Calculated properties

Within revPBE0, Ni_Ca in K2NiF4-type Ca2O4Si (I4/mmm, no. 139) (Ni doping level: 25%) is found to have a calculated widest band gap in the vicinity of the Fermi level of 4.863 eV, a calculated energy separation between the highest filled and lowest empty states of 4.863 eV, a net spin magnetisation per cell of 2 μ_B and a largest local magnetic moment (spin contribution) of 1.691 μ_B. Within PET-MAD-S 1.6 (machine-learned potential), F6PbPd (R-3m, no. 166) (remark: without LO-TO splitting) is found to have a highest optical phonon frequency at Γ of 558 1/cm. W substituting for Sc (15-fold site) in Sc2CuGe2 (C2/m) (1 in 12) was studied in DFT-PBEsol, where its density of states N(E) averaged over approximately E_F ± 0.4 eV equals 0.499 states/eV per atom. Within DFT-PBEsol, BaCuPS4 (I-4) (remark: without LO-TO splitting) is found to have a highest optical phonon frequency at Γ of 511 1/cm. A (010) slab of C2NTe3Y6 (C2/m, no. 12) (film 5.6 angstroms in thickness) was studied in PET-OMAD-S (machine-learned potential), where its surface energy per unit area equals 1.35 J m-2. Co_Cu in Al8CuPtRh2 (C222, no. 21) (1 in every 4 substituted) was studied in r2SCAN+rVV10 (remark: doubtful: the cells may differ in a second way, such as a distortion that only some of them made, so their differences needn't come from the stated change), where its energy of substitution equals -0.47 eV. A neutral P vacancy in Ba2AuP (R-3m) (28-atom cell, from the pure elements) was studied in DFT-PBEsol (remark: doubtful), where its E_form equals 1.71 eV. Neutral V_Au (site 4 of 6) in Au12Ba (C2/m, no. 12) (26-atom supercell, Au-rich conditions) was studied in PET-OMAD-S (machine-learned potential), where its E_form equals 0.24 eV. Within PET-OMAD-S (machine-learned potential), Ga4Hf9N2Ti3 (I4mm, no. 107) is found to have a bulk modulus B_0 of 125 GPa. Within DFT-PBEsol, the (111) surface of Fr2PdBr6 (Fm-3m) (18.6 Å film) is found to have a conduction band minimum below the vacuum level of 5.18 eV. Within HISS, the (10-10) surface of Y6GaAs2 (P-62m) (6.8 Å film) is found to have a density of states N(E) averaged over approximately E_F ± 0.2 eV of 0.732 states/eV per atom. An atomically thin sheet of Hf2Se6Zr (C2/m, no. 12) (1L) was studied in r2SCAN+D3(BJ), where its mean nearest-neighbor separation equals 2.668 Å, its geometric thickness (center to center of the outermost atoms) equals 3.128 Å, its cell parameter a equals 3.768 Å and its b lattice parameter equals 19.56 Å. A (110) slab of MoNiO4 (Cmcm, no. 63) (film 14.1 angstroms in thickness) was studied in r2SCAN+rVV10 (remark: doubtful), where its VBM depth below vacuum equals 5.68 eV. Within hybrid DFT (HSE06), the (100) surface of SrIrBN (P4/nmm) (13.1 Å film) is found to have a workfunction of 3.61 eV. Ir_In in GaInS3 (P61, no. 169) (1 in every 6 substituted) was studied in hybrid DFT (HSE06), where its energy of substitution equals 1.99 eV. Mo3NbTa2 (P4/mmm, no. 123) was studied in hybrid DFT (HSE06), where its density of states N(E) averaged over approximately E_F ± 0.4 eV equals 0.645 states/eV per atom.